MgSn₂O₃ (magnesium tin oxide) (Pmm2, orthorhombic) / GGA-PBEsol (remark: doubtful: the gap is so narrow that the bands may be crossed or inverted) / theoretical band gap: 0.12 eV
Li₅NBr₂ (Immm, orthorhombic), +1.12% shear strain between [010] and [100] / B1WC / theoretical band gap: 3.29 eV
AlZr2Ti (P4/mmm) / OFR2 / theoretical band gap: 0.00 eV
FeRuSi2 (P4/mmm) / GGA-PBEsol / theoretical band gap: 0.00 eV
Ca-La-Ru-Sn compound CaLaRu₂Sn₂ (P4mm, tetragonal) / HSE06 / theoretical band gap: 0.00 eV
BeCdSeTe (Pmm2, orthorhombic), +1% uniaxial strain along [001] / HSE06 / theoretical band gap: 1.80 eV
Cu2SbTe (P-6m2) / HSE06 / theoretical band gap: 0.00 eV
Ba-Cd-Pt-Al compound BaCdPt₂Al (I4̄m2, tetragonal) / GGA-PBEsol (remark: doubtful: it relaxed to a cell whose proportions differ from the given one's by over 8%) / theoretical band gap: 0.00 eV
PtMnS₄ (platinum manganese sulfide) (P2/m, monoclinic) / HSE12s (remark: not the ground state) / theoretical band gap: 0.00 eV
Mg3SSeTe (Cm) / HSE06 / theoretical band gap: 2.85 eV
Fe-Ir compound Fe₄Ir (I4/m, tetragonal) / GGA-PBEsol / theoretical band gap: 0.00 eV
Ag2Au3Zn (P4/mmm), on the lattice of Ag2Pd3Zn / HSE06 / theoretical band gap: 0.00 eV